DFT results

| Crystal | System | Functional | Remark | Isotropic ¹³C hyperfine coupling a [MHz] | Axial ¹³C hyperfine coupling b (A∥ = a + 2b) [MHz] |
|---|---|---|---|---|---|
| 4H-SiC | Ga incorporated on the Si sublattice, 4H polytype, charge 0, spin 1/2, on the hexagonal site of Si, about C1 symmetry, nucleus: C with 3 Si at 1.85 to 1.87 Å and 1 Ga at 2.06 Å, with the most spin | r2SCAN on HSE06 geometries | in a test radical the isotropic part was over 25% off the all-electron value | 20.9 | 15.2 |